Simulation summary

We ran LDA+U on Ba3ZnCdSb4 [Cm] and found that its enthalpy of mixing ΔH_mix from the C2/m end members Ba3Zn2Sb4 and Ba3Cd2Sb4 is 6.152 meV atom⁻¹.